Computed values

## clean monoclinic HfO2(001) slab, surface Hf atom (bonded to 6 O; 0.7 Å below the adsorbate-free surface's top heavy atom) beside intact adsorbed Mo(CO)6, areal coverage of 0.95 per square nanometer
r2SCAN+rVV10 results
remark: the surface is metastable, as it has a lower form; a bond of the surface opens
shortest Hf–O bond length: 1.95 Å
distance from Hf to its farthest bonded O neighbor: 2.24 Å